Calculated properties

At the DFT (r2SCAN) level, a Zn atom (bonded to 4 O; 3.52 Å from the defect) at an O vacancy with one H 2.3 Å away (charge -1; as H on metal; the missing O was bonded to 2 Ga and 1 Zn; the metals nearest to the vacant site are Ga at 1.6 Å, Ga at 1.8 Å, Zn at 2.5 Å, Zn at 2.9 Å and Zn at 3.3 Å) in amorphous Ga-Zn oxide (Ga:Zn = 1:5) (remark: not checked against measurements; a learned potential made the glass; metals trap two of the electrons, and in HSE06 such forms are almost never as stable as charge +1; without the cell's charged background, about 0.2 eV higher per unit of positive charge; with the core hole its sign may differ) shows a Zn 1s binding energy shift in the initial-state approximation, relative to the Zn mean in the pristine film of -0.23 eV and an initial-state ΔBE(Zn 1s) vs. the same atom without the defect of -0.15 eV.